Simulation summary

HSE06 predicts that the (100) HfV2P surface (Cmcm) (5.0 Å thick) has a density of states within about 0.2 eV of the Fermi level of 0.647 states/eV per atom. r2SCAN gives a neutral Ga vacancy in Mn2ZnGa (P4/mmm) (32-atom cell, from the pure elements) a defect formation energy of 2.06 eV. N12-SX gives the (110) Mg8Au3Sn2 surface (Cmmm) (7.6 Å thick) a density of states within about 0.2 eV of the Fermi level of 0.414 states/eV per atom. DD-PBE0 predicts that Li8TeSe3O16 (P2) has a computed band gap of 4.89 eV. HSE06 predicts that a substitutional Se impurity at the As site in GaAlNAs (P222_1) (1 out of 8) has a density of states within about 0.4 eV of the Fermi level of 0.058 states/eV per atom. SG4 predicts that the (10-10) PtCu4Ga surface (P-3m1) (14.4 Å thick) (remark: doubtful: it includes the strain energy of another functional's geometry) has a surface energy of 1.19 J/m2. HISS gives Ta4B7P (Cmmm) (closely spaced impurity pair) (remark: doubtful: it includes the strain energy of another functional's geometry) an interaction energy of the pair (negative for attraction) of -0.346 eV. HSE06 predicts that a substitutional S impurity at the Cl site (next to 1 Mg and 2 Mn) in a sheet of Mg2MnCl6 (1 out of 18) (remark: doubtful) has a computed gap between filled and empty levels of 0.830 eV. r2SCAN+rVV10 predicts that the (10-11) surface of MgNi6Ga8 (R-3) (11.2 Å film) has a work function of 4.63 eV. r2SCAN gives V substituting for Si in stannite Cu2ZnSiTe4 (I-42m) (1 in 4) a lattice constant a of 5.974 Å, a lattice constant c of 11.98 Å, a mean distance from the doped site to its 4 nearest neighbours of 2.620 Å and a change in volume per atom of 0.561 %. r2SCAN+D3(BJ) predicts that an atomically thin sheet of HfTi2VSe8 (P2/m) (1 ML) has a density of states within about 0.2 eV of the Fermi level of 0.245 states/eV per atom, a spin polarisation near the Fermi level of 66.89 % and a largest spin moment on one atom of 1.386 μB. PBEsol predicts that the (100) surface of BeHgS2 (Pna21) (6.4 Å film) has a surface energy of 0.36 J/m2. r2SCAN gives Sc2HfNiCu2Al3 (Amm2) a density of states within about 0.2 eV of the Fermi level of 0.448 states/eV per atom. PBEsol gives Ce substituting for Th in a sheet of Th2S2SeH2 (25% Ce) (remark: doubtful) an electron affinity of 5.98 eV. HSE06 gives the (010) facet of IrSi (iridium monosilicide) (P2_1/c) (15.9 Å thick) (remark: doubtful: it includes the strain energy of another functional's geometry) a surface energy of 2.36 J/m2. evGW@r2SCAN gives SeO2 (Pmc21) a median energy of the optical transitions of 10.18 eV. LDA gives a substitutional Ir impurity at the Si site in C40 chromium disilicide (1 out of 18) (remark: doubtful: it includes the strain energy of another functional's geometry) a substitution energy of 1.83 eV. GAM gives the (110) Ir5Rh surface (Amm2) (5.8 Å thick) a density of states within about 0.2 eV of the Fermi level of 1.327 states/eV per atom. r2SCAN gives the (001) scheelite-type gadolinium vanadate surface (11.3 Å thick) an electron affinity of 4.32 eV. r2SCAN predicts that Ta2NbC3 (P-3m1) has a lattice constant a of 3.161 Å, a lattice constant c of 7.755 Å, a density of 12.15 g/cm³, a mean distance to the nearest neighbour of 2.228 Å and a shortest distance between two atoms of 2.220 Å. PET-MAD-S 1.6 (machine-learned potential) predicts that Pt5S4 (P2_1/c) has an elastic Debye temperature of 302.0 K. r2SCAN gives a substitutional Zr impurity at the Nb site in Mg3Nb6O11 (P-3m1) (1 out of 12) a substitution energy of -0.62 eV. r2SCAN+SOC predicts that BaPd2Ag4 (I4/mmm) has a density of states within about 0.2 eV of the Fermi level of 0.310 states/eV per atom. r2SCAN predicts that the (110) TiMnCoGe surface (F-43m) (6.1 Å thick) (remark: doubtful: it includes the strain energy of another functional's geometry) has a surface energy of 1.80 J/m2. r2SCAN gives a substitutional Ga impurity at the Ge site in TiIrGe (P-6m2) (1 out of 12) a density of states within about 0.4 eV of the Fermi level of 0.609 states/eV per atom. rVV10 gives an atomically thin sheet of TiVPtSe6 (Cm) (2-layer slab) an ionization energy of 5.28 eV. r2SCAN+rVV10+SOC gives an atomically thin sheet of Sn2PtSe6 (P-31m) (4-layer slab) a cleavage energy of 0.29 J/m2. LDA predicts that ordered Zr0.5Ti0.5Te0.75SeS0.25 (Pm) has a density of states within about 0.4 eV of the Fermi level of 0.383 states/eV per atom. r2SCAN gives ordered Mn3Ge0.5Si0.5 (Pm-3) (remark: doubtful: the run may have ended in a false, metastable or unconverged electronic or spin state) a volume of 11.7 Å³/atom. MACE-MPA-0 (machine-learned potential) predicts that LiFeTi2O6 (R3) (remark: not the ground state) has a bulk modulus of 135 GPa. PBEsol gives ordered Cs1.5Na0.5LaRuO6 (P-4m2) a density of states within about 0.4 eV of the Fermi level of 0.504 states/eV per atom and an energy of mixing from Cs2LaRuO6 and Na2LaRuO6 in the Fm-3m structure of 0.585 meV/atom. MVS predicts that Fe2Co2Al7 (C2/m) has a net moment of 0.47 μB/atom.